Calculated properties

## a-SiO2 with a surface OH coverage of 4.1 per nm², reaction O-H* + MoOCl4 → O-MoOCl3* + HCl at a full inhibitor layer of trimethoxy(propyl)silane (bound by Si(nPr)(OMe)3 + H* → SiC5H13O2* + CH4O; 2.8 per nm²), less one molecule per cell,, in-plane cell area 1.45 nm², pressure of the gas 10 Pa
transition-state theory on rev-vdW-DF2//r²SCAN+rVV10 results
remark: not checked against measurements; one patch of a glass that a learned potential made; the slab has a lower form; with estimated vibrations
log10 of the net rate per site in s⁻¹ at 250 °C, for this reaction in the absence of competing ones: -0.2
log10 of the net rate per site in s⁻¹ at 400 °C, for this reaction in the absence of competing ones: -0.3
log10 of the net rate per site in s⁻¹ at 550 °C, for this reaction in the absence of competing ones: -0.4